r2SCAN gives PbMnI4 (R-3m) a self-consistent anisotropy field in r2SCAN of 0.4 T, a self-consistent magnetic hardness κ in r2SCAN of 0.84, a self-consistent bound on the energy product in r2SCAN of 13 kJ/m³ and a magnetisation μ0M in r2SCAN of 0.26 T.